Te-substitutional F in freestanding ML 2H-MoTe2; dielectric-dependent range-separated hybrid r2SCAN (remark: the defect holds the carrier little better than the perfect sheet does; such values missed their lab check); transition level above valence band (0/-1) 1.70 eV; transition level below conduction band (0/-1) 0.21 eV; transition level relative to the vacuum level (0/-1) -3.70 eV